Computed values

According to rev-vdW-DF2 with HSE06 band edges, a substitutional Cd impurity at the Sb site in BiSbTe$_3$ [P2/m, #10] (atomically ordered alloy, each species in equilibrium with its pure elemental phase) (remark: an unsure finite-size correction; not checked against measurements) has a ΔH$_f$ (E$_F$ = E$_{VBM}$ + E$_g$/2) of -0.32 eV and a ground-state defect charge for E$_F$ − E$_V$ = E$_g$/2 of -1 e.
At the r²SCAN with HSE06 band edges level, a substitutional Er impurity at the Al site in YAl$_3$N$_4$ [Cm, #8] (ordered alloy, Wyckoff position 2a, coordinated by 4 N at an average distance of 1.96 Å, chemical potentials referenced to the elemental phases) (remark: the guest's 4f shell is frozen; not checked against measurements) shows a ΔH$_f$ (E$_F$ = E$_{VBM}$ + E$_g$/2) of -0.41 eV and a ground-state defect charge for E$_F$ − E$_V$ = E$_g$/2 of 0.00 e.
According to DFT-HSE06, a substitutional Sr impurity at the Ga site in CuAu-ordered GaAlAs$_2$ [P$\bar{4}$m2, #115] (atomically ordered alloy, each species in equilibrium with its pure elemental phase) (remark: a lower state may be missing; not checked against measurements) has a ΔH$_f$ (E$_F$ = E$_{VBM}$ + E$_g$/2) of 0.96 eV, a ground-state defect charge for E$_F$ − E$_V$ = E$_g$/2 of -1 e, a formation energy at the VBM for charge state +1 of 1.25 eV, a formation energy at the VBM for charge state 0 of 1.39 eV and a formation energy at the VBM for charge state -1 of 1.89 eV.
At the r²SCAN with HSE06 band edges level, a substitutional Hf impurity at the In site in InAlP$_2$ [P$\bar{4}$m2, #115] (chemical potentials referenced to the elemental phases) (remark: not checked against measurements) shows a ΔH$_f$ (E$_F$ = E$_{VBM}$ + E$_g$/2) of -0.19 eV and a ground-state defect charge for E$_F$ − E$_V$ = E$_g$/2 of 1 e.